Simulation summary

[DFT-r2SCAN] hexagonal InAg6Sb (space group P-6m2): λ at the reflectance dip = 500 nm, reflectance at the dip = 62 %
[DFT-r2SCAN] Mn3Au4 (space group I4/mmm): K0 = 119 GPa
[r2SCAN shifted to the HSE06 gap] rhombohedral MgGeS3O12 (space group R3c): n(E ⊥ c) at 589 nm = 1.60, refractive index n in the crystallographic c direction at λ = 589 nm = 1.61
[DFT-r2SCAN] monoclinic MoNp2Na3N6 (space group C2/m): mean atomic volume = 13.4 Å3/atom
[DFT-HSE06] CsCoAsCl6 (space group C2): maximum absolute site-projected moment within Co spheres = 2.69 Bohr magnetons
[DFT-r2SCAN] Ti2PdC (space group Cmcm): mean atomic volume = 13.1 Å3/atom
[DFT-r2SCAN] tetragonal In5Y4Sr (space group P4/mmm): colour parameter L* = 82, a* coordinate in CIELAB color space = 0.00, b* (CIELAB color) = -2, C* = 2
[r2SCAN+rVV10] BaSn2S5 (space group Pccn): C44 = 23.4 GPa, C55 = 12.6 GPa, C66 = 30.8 GPa